First-principles data

tetragonal Ba$_2$TeF$_2$ (I4/mmm, No. 139) | r2SCAN+rVV10 | mean Bader basin volume (Ba) 25.6 Å³ | mean Bader basin volume (Te) 50.0 Å³ | mean Bader basin volume (F) 15.3 Å³